Relaxed structures from a DFT study of the gas-phase abstraction Pt(MeCp)(CH3)3 + O → Pt(MeCp)(CH2)(CH3)2 + OH

They can include metastable forms and fragments. Learned potentials proposed many of the starting structures.

The products' complex (9 C, 16 H, 1 O and 1 Pt atoms, triplet), relaxed in ωB97X-D3(BJ):
27
pbc="F F F"
Pt 0.397 0.081 -0.087
C 0.179 -0.129 -2.118
H -0.049 -1.18 -2.35
H -0.661 0.507 -2.438
H 1.078 0.168 -2.673
C 2.218 -0.671 -0.321
H 2.411 -1.697 0.02
H 2.772 0.244 1.428
H 2.919 -0.272 -1.065
C 1.197 1.915 -0.562
H 1.602 2.373 0.352
H 0.405 2.556 -0.978
H 2.004 1.827 -1.302
C -2.797 -0.915 -0.646
H -3.733 -1.255 -0.174
H -2.441 -1.716 -1.309
H -3.029 -0.034 -1.263
C -1.777 -0.585 0.402
C -1.544 0.699 0.977
H -2.085 1.612 0.729
C -0.516 0.565 1.976
H -0.115 1.36 2.603
C -0.109 -0.793 2
H 0.67 -1.207 2.64
C -0.869 -1.508 1.015
H -0.81 -2.576 0.805
O 2.684 0.63 2.34

The reactants' complex (9 C, 16 H, 1 O and 1 Pt atoms, triplet), relaxed in ωB97X-D3(BJ):
27
pbc="F F F"
Pt 0.245 0.841 -0.555
C 0.889 -0.999 -1.294
H 0.089 -1.746 -1.418
H 1.639 -1.412 -0.597
H 1.383 -0.885 -2.271
C 1.791 1.62 -1.629
H 1.753 2.717 -1.557
H 2.727 1.255 -1.175
H 1.764 1.312 -2.684
C -0.949 0.895 -2.17
H -1.302 1.934 -2.235
H -0.405 0.612 -3.079
H -1.79 0.205 -2.011
C 0.126 -2.505 1.822
H 0.801 -2.647 2.678
H 0.659 -2.775 0.897
H -0.715 -3.214 1.925
C -0.383 -1.106 1.755
C -0.183 -0.073 2.692
H 0.443 -0.147 3.582
C -0.89 1.055 2.278
H -0.913 2.031 2.762
C -1.559 0.741 1.008
H -2.316 1.366 0.533
C -1.233 -0.572 0.678
H -1.717 -1.186 -0.081
O 0.049 2.683 0.146
